Calculated properties

Q: What does r²SCAN+rVV10 give for hexagonal Re(0001) on tetragonal Sr$_2$TiO$_4$(001), fit 2 (remark: this method failed a lab check: work of separation)?
A: The work of separation is 1.33 J/m².

Task: estimate the r²SCAN+rVV10 result for eulytite-type Bi$_4$Ge$_3$O$_{12}$(100) on kesterite Cu$_2$ZnSnS$_4$(001), fit 2.
Answer: work of separation 1.03 J/m², shortest distance across 1.93 Å and interface dipole 0.270 eV

Q: What does r²SCAN+rVV10 give for fcc Pt(111) on rhombohedral Ba$_3$As$_2$O$_8$(0001) (remark: this method failed a lab check: work of separation)?
A: The work of separation is 0.620 J/m².

Q: What does r²SCAN+rVV10 give for Mn5Si3-type Y$_5$Si$_3$(10$\bar{1}$0) on 2H-AgAlO$_2$(10$\bar{1}$0) (remark: this method failed a lab check: work of separation)?
A: The work of separation is 3.10 J/m².

Q: What does r²SCAN+rVV10 give for cubic ScAl$_3$(110) on hexagonal In$_2$Se$_3$(10$\bar{1}$0) (remark: this method failed a lab check: work of separation)?
A: The work of separation is 1.58 J/m².

Task: estimate the r²SCAN+rVV10 result for trigonal La$_2$O$_2$S(0001) on cubic Ge(111).
Answer: work of separation 0.408 J/m², shortest distance across 1.88 Å and interface dipole -2.01 eV

Task: estimate the r²SCAN+rVV10 result for bcc Na(110) on tetragonal CuAl$_2$(101), fit 4.
Answer: work of separation 1.19 J/m², shortest distance across 2.80 Å and contact potential -1.75 eV

Task: estimate the r²SCAN+rVV10 result for cubic ZnS(110) on orthorhombic LaFeO$_3$(100).
Answer: work of separation 1.23 J/m², shortest distance across 2.00 Å and interface dipole 1.34 eV